Computed values

Crystal, Space group, Functional, Remark, Bulk modulus K [GPa]
cubic CrMn2Fe, #225, DFT (PBEsol), doubtful: the cell is unstable against strain in DFT, 230